DFT results

DFT (r2SCAN) predicts that CrRuZn intermetallic (I4mm) has an electrons per atom (filled shells, Cr 3d) of 5.1, a band centre from the Fermi level (filled shells, Cr 3d) of -2.36 eV, an electrons per atom (filled shells, Ru 4d) of 7.6, a band centre from the Fermi level (filled shells, Ru 4d) of -2.76 eV, an electrons per atom (filled shells, Zn 3d) of 9.9 and a band centre from the Fermi level (filled shells, Zn 3d) of -7.46 eV.
DFT (r2SCAN) gives K$_{2}$LiRuF$_{6}$ (potassium lithium ruthenium fluoride) (I4/mmm) an electrons per atom (filled shells, K 3p) of 6.0, a band centre from the valence band top (filled shells, K 3p) of -13.04 eV, an electrons per atom (filled shells, Ru 4d) of 6.0, a band centre from the valence band top (filled shells, Ru 4d) of -2.43 eV, an electrons per atom (filled shells, F 2p) of 5.7 and a band centre from the valence band top (filled shells, F 2p) of -5.22 eV.
DFT (r2SCAN) gives Li$_{3}$PdPu$_{2}$Se$_{6}$ (lithium palladium plutonium selenide) (C2/m) an electrons per atom (filled shells, Pd 4d) of 8.9, a band centre from the Fermi level (filled shells, Pd 4d) of -3.25 eV, an electrons per atom (filled shells, Pu 6d) of 2.1, an electrons per atom (filled shells, Pu 5f) of 5.3, a band centre from the Fermi level (filled shells, Pu 5f) of -0.78 eV and an electrons per atom (filled shells, Se 4p) of 4.6.
DFT (r2SCAN) gives LaNi$_{4}$Cu$_{8}$ intermetallic (I4/mmm) an electrons per atom (filled shells, Cu 3d) of 9.7 and a band centre from the Fermi level (filled shells, Cu 3d) of -3.05 eV.